DFT results

tetragonal TiZr2HfO8 (I-42m) by PBE -> volume 11.3 Å³/atom
trigonal PtHfS2Se2 (P3m1), -1% strain applied along the [1-100] axis by r2SCAN+D3(BJ) -> lattice constant a 3.622 Å, lattice constant c 23.30 Å, density 7.427 g/cm³, mean distance to the nearest neighbour 2.499 Å, shortest distance from S to its first shell of neighbours 2.414 Å, longest distance from S to its first shell of neighbours 2.532 Å
rhombohedral Sn4S7Se (R3m), +1% strain applied along the [0001] axis by PBE -> theoretical smallest direct gap 1.017 eV
AgMg2GaSe4 (Pmn21), +1.2% biaxial strain in the (010) plane by PBEsol -> volume 25.6 Å³/atom
TiIrPd2Si4 (Pm), +2% biaxial strain in the (001) plane, other dimensions held by r2SCAN -> density of states within about 0.2 eV of the Fermi level 0.270 states/eV per atom
tetragonal TiHfPb2O6 (P4mm) by SevenNet-l3i5 (machine-learned potential) (remark: without LO-TO splitting) -> highest zone-center phonon frequency 739 cm-1
Mo2Se3Te (P3m1), +1% uniaxial strain along [11-20] by vdW-DF-C09 -> hole mass (harmonic mean over directions) 1.062 m_e
tetragonal Zr2CN (P4/mmm), +2.25% [100] uniaxial strain, lateral dimensions fixed by LDA -> density of states at the Fermi level 0.248 states/eV per atom, mean Fermi velocity 7.845 10⁵ m/s